HSE06@PBE predicts that alpha-NaS has a calculated smallest direct gap of 2.783 eV.

DFT (PBEsol) predicts that Sc2Si3Y2(11-20) surface (space group P-6m2) (d_slab = 4.7 Å) has an electron affinity of 3.43 eV.

PET-OMAD-S+D3(BJ) (machine-learned potential) predicts that C2HfSi (space group P3m1) has a volume of 12.8 Å³ per atom.

DFT (PBE) predicts that Ta4HfNbC6 (space group Cmmm) (remark: doubtful) has a density of states within about 0.4 eV of the Fermi level of 0.310 states/eV per atom and an energy of mixing from Ta2NbC3 and Ta2HfC3 in the I4/mmm structure of 3.584 meV/atom.

HSE06@PBE predicts that a 2D sheet of AgAsBiCl (space group R3m) (1L nanosheet) has a calculated band gap of 0.98 eV.

DFT (PBEsol) gives Ga substituting for Si (site 1 of 2) in Ge3Si3N8 (space group C2) (1 in 6) a calculated widest gap near the Fermi level of 2.593 eV and a calculated gap between filled and empty levels of 0.000 eV.

DFT (PBE) predicts that the (110) surface of TiNbCN (space group P4/mmm) (4.4 Å film) has a mean distance to the nearest neighbour of 2.091 Å, a distance between the film's outermost nuclei of 2.309 Å and a shortest distance between two atoms of 2.031 Å.

DFT (PBE) predicts that BaBiSr(010) surface (space group Imm2) (d_slab = 8.0 Å) has a work function of 2.73 eV.

r2SCAN meta-GGA gives HfVTi2Si8 (space group Cm) a density of states within about 0.4 eV of the Fermi level of 0.351 states/eV per atom and an energy of mixing from HfTiSi4 and VTiSi4 in the C2/m structure of 10.28 meV/atom.

DFT-LDA gives hcp Cu(10-10) surface (space group P63/mmc) (d_slab = 8.7 Å) (remark: doubtful: it includes the strain energy of another functional's geometry) a surface energy of 1.83 J/m². Experiment gives Cu (Fm-3m) a mean surface energy of 1.67 J/m² (near melting point).

MEAM (force field) predicts that Co2Fe3Ni (space group P-3m1) has a lowest optical phonon at the zone centre (negative if imaginary) of 149.9 cm⁻¹.

DFT (PBE) gives BaSi(100) surface (space group Cmcm) (d_slab = 7.6 Å) a surface energy of 0.79 J/m².

SevenNet-l3i5 (machine-learned potential) predicts that Ni2Pt(10-11) surface (space group P-3m1) (d_slab = 6.4 Å) has a surface energy of 2.08 J/m².

DFT-LDA predicts that Ga substituting for Sn (site 1 of 2) in Ag2CuSn (space group Pmm2) (25% Ga) has a density of states within about 0.4 eV of the Fermi level of 0.272 states/eV per atom.

DFT (PBEsol) predicts that BInP2(11-20) surface (space group R3m) (d_slab = 7.3 Å) has a calculated band gap of 0.54 eV.

r2SCAN meta-GGA gives B2 AuZn (space group Pm-3m) a density of states within about 0.2 eV of the Fermi level of 0.227 states/eV per atom and a mean Fermi velocity of 15.50 10⁵ m/s.

DFT (PBE) gives a neutral Zn vacancy in Cu3Zn (space group P-6m2) (36-atom host supercell, Zn-rich regime) (remark: doubtful) a formation energy of 0.53 eV.

DFT (PBEsol) gives a neutral H interstitial in ordered MgS0.5Se0.5 (space group R3m) (calculated in a cell of 32 atoms) a net spin moment of the cell of 1 μB and a largest spin moment on one atom of 0.478 μB.

DFT (PBE) predicts that a Cu-for-Ru substitution in marcasite-type RuSb2 (space group Pnnm) (on 1 of 8 sublattice sites) (remark: doubtful) has a net spin moment of the cell of 0.477 μB and a largest spin moment on one atom of 0.119 μB.

r2SCAN meta-GGA predicts that the (110) surface of chalcopyrite CdSiAs2 (space group I-42d) (6.3 Å film) has an ionization energy of 5.31 eV.

DFT (PBEsol) gives CGe2Si(11-20) surface (space group P3m1) (d_slab = 8.8 Å) a density of states within about 0.2 eV of the Fermi level of 0.106 states/eV per atom.

r2SCAN meta-GGA gives a Ge-for-Fe substitution in Co3Fe8Ni (space group Pm-3m) (on 1 of 16 sublattice sites) (remark: doubtful: it includes the strain energy of another functional's geometry) a substitution energy of -0.95 eV.

DFT (PBEsol) gives B2 CoFe(110) surface (d_slab = 9.9 Å) a work function of 4.95 eV.

DFT (PBEsol) gives Co2FeNi4 (space group R-3m) a lattice constant a of 2.452 Å, a lattice constant c of 42.33 Å, a density of 9.235 g/cm³, a mean distance to the nearest neighbour of 2.445 Å and a shortest distance between two atoms of 2.440 Å.